DFT results

compound	symmetry	theory	remark	magnetic moment [μB per atom]
zinc-blende ZnPo	-	r²SCAN	-	0.00
Al1 F2 O6 V3	Pmma	r2SCAN+U	the magnetic order is undecided	0.33
Ge2 O6 Ti1	C2/c	r²SCAN	-	0.00
Pt4 Si3 Zn1	Pmn21	PBEsol	-	0.00
Ba1 S7 Tl4	Pmn21	r2SCAN+rVV10	-	0.00
osmium ditelluride (OsTe2)	Pnma	r²SCAN	-	0.00
In1 S2 Y1	R-3m	HSE06	-	0.00
InGe2As	Pmn21	r2SCAN+rVV10	-	0.00